Calculated properties

PBEsol gives the band of the Si-O stretch of OH bonded to Si (mixed with the bend of OH bonded to Si; motion of the slab's own bonds; 3 modes per cell) at the reacting site before the step O-H* + MoOCl4 → O-MoOCl3* + HCl on α-cristobalite SiO2(101) with 4.9 single silanols per nm² (1.6 nm² cell) (remark: such values missed their lab check in r2SCAN+rVV10) a harmonic wavenumber (intensity-weighted mean) of 890 cm-1.
r²SCAN+rVV10 gives the band of the torsion of OH bonded to Ga (the higher in wavenumber of 2 such; 2 modes per cell) on hydroxylated β-Ga2O3(010) (5.8 terminal OH/nm², 5.8 bridging OH/nm²) (1.4 nm² surface cell) (remark: such values missed their lab check in r2SCAN+rVV10; noisy force constants) a harmonic wavenumber (intensity-weighted mean) of 695 cm-1 and a harmonic wavenumber with D in place of H of 499 cm-1.
rev-vdW-DF2 predicts that the band of the symmetric Si-Cl stretch of Cl bonded to Si (mixed with the motion of the slab's own bonds; Si-Si stretch of Si bonded to three Cl and Si; one mode per cell) at the reacting site after the step SiHCl3(g) → SiCl3* + H* (at the two atoms of one dimer (bare Si and bare Si)) on clean Si(001)-(2×1) surface (2.4 nm² surface cell) (remark: the product may have lower forms; less sure, as it couples to atoms that were held) has a harmonic wavenumber of 356 cm-1.
rev-vdW-DF2 predicts that the band of the skeletal bend at CH bonded to two C and Hf (the lower in wavenumber of 2 such; 2 modes per cell) at the reacting site after the step N-H* + HfCp(NMe2)3 → N-Hf(C5H5)(NMe2)2* + HNMe2 on β-Si3N4(0001) with NH2 and NH coverages of 6.0 and 6.0 nm⁻² (1.5 nm² surface cell) (remark: such values missed their lab check in r2SCAN+rVV10; the product may have lower forms) has a harmonic wavenumber (intensity-weighted mean) of 608 cm-1.